DFT results

AgAl5S8 [C2] was studied in r2SCAN+rVV10, where its calculated electronic band gap equals 2.31 eV.